## silicon-carbon-nitrogen-hydrogen glass (46 at.% Si, 18 at.% C, 8 at.% N and 28 at.% H, ρ = 2.464 g/cm³)
r²SCAN+rVV10 results
remark: a learned potential made the glass
Young's modulus (Y): 144 GPa
mean bond distance: 2.005 Å
E_form: -0.0208 eV atom⁻¹
pressure (−Tr(σ)/3): 4.7 GPa

## amorphous Ge22Si8Te63Se7
r²SCAN+rVV10 results
remark: a learned potential made the glass
material density: 5.009 g/cm^3
Young's modulus (Y): 19.1 GPa
average coordination number: 2.61
mean bond distance: 2.605 Å
E_form: 0.0116 eV atom⁻¹